DFT results

HSE06@PBE run on GaAl2PAs2 (I-4m2), at 2 GPa finished: theoretical band gap = 2.0 eV